DFT results

Calculations on the recoil ejection of HfF from the surface of fluorinated monoclinic HfO2(001), with 7.6 bridging F per nm², then modified (added HF: 0.9 per nm²) (kick along the outward normal to the group HfF as a whole, which has 4 Hf-O and 2 Hf-F bonds to the surface and whose Hf lies 1.74 Å below the highest atom, 1.06 nm² cell at 0 K, one trajectory after a recoil of 14.12 eV) with r²SCAN molecular dynamics (remark: may be off, as the trajectory didn't conserve energy well) yield a gain in potential energy (at 14.8 fs) of 1.24 eV, a gain in potential energy (at 29.8 fs) of 2.41 eV, a gain in potential energy (at 46.3 fs) of 3.90 eV, a gain in potential energy (at 64.3 fs) of 5.87 eV, a gain in potential energy (at 88.3 fs) of 7.20 eV and a gain in potential energy (at 119.8 fs) of 8.28 eV.
With r²SCAN molecular dynamics, we obtain for the recoil ejection of H from the surface of modified H:Si(111), 1 ML H on top Si sites plus 10.4 H per nm² (kick along the outward normal to the H atom, which has 1 H-Si bond to the surface and is outermost, 1.15 nm² cell at 0 K, one trajectory after a recoil of 3.809 eV) a gain in potential energy (at 2.11 fs) of 1.18 eV, a gain in potential energy (at 4.92 fs) of 2.63 eV, a gain in potential energy (at 9.26 fs) of 3.27 eV and a gain in potential energy (at 14.45 fs) of 3.49 eV.